Formula  Symmetry  Case  Method  Result
Ag5Mn2Sb  I4/mmm  on the lattice of Pd5Mn2Sb  PBEsol+DMFT  largest long-lived d-shell local moment in the paramagnetic state 3.662 μB; largest instantaneous d-shell magnetic moment 3.767 μB
Co-Ag-Cu compound CoAgCu3  R3m  biaxial ε∥ = -2%, (0001) plane  PBEsol+DMFT  largest long-lived d-shell local moment in the paramagnetic state 1.125 μB; largest instantaneous d-shell magnetic moment 1.713 μB; quasi-particle mass in units of the bare band mass 2.938
MoIr3Al2  P4/mmm  -  PBEsol+DMFT  largest long-lived d-shell local moment in the paramagnetic state 0.148 μB; largest instantaneous d-shell magnetic moment 1.778 μB; quasi-particle mass in units of the bare band mass 1.076
MgLuNi2P2 (magnesium lutetium nickel phosphide)  P-3m1  -  PBEsol+DMFT  largest long-lived d-shell local moment in the paramagnetic state 0.049 μB; largest instantaneous d-shell magnetic moment 0.934 μB; quasi-particle mass in units of the bare band mass 1.168
Zr-Ta-Fe compound ZrTa2Fe3  P4/mmm  biaxial ε∥ = +1.2%, (001) plane  PBEsol+DMFT  largest long-lived d-shell local moment in the paramagnetic state 0.689 μB; largest instantaneous d-shell magnetic moment 1.809 μB; quasi-particle mass in units of the bare band mass 1.887
V-W compound VW3  Immm  biaxial ε∥ = -2.4%, (010) plane  PBEsol+DMFT  largest long-lived d-shell local moment in the paramagnetic state 0.075 μB; largest instantaneous d-shell magnetic moment 1.775 μB; quasi-particle mass in units of the bare band mass 1.066
Mn-Co-Ga compound Mn3Co4Ga  P4/mmm  -  PBEsol+DMFT  largest long-lived d-shell local moment in the paramagnetic state 3.311 μB; largest instantaneous d-shell magnetic moment 3.522 μB
CoB (cobalt boride)  I4_1/amd  -  PBEsol+DMFT  largest long-lived d-shell local moment in the paramagnetic state 0.165 μB; largest instantaneous d-shell magnetic moment 1.415 μB; quasi-particle mass in units of the bare band mass 1.376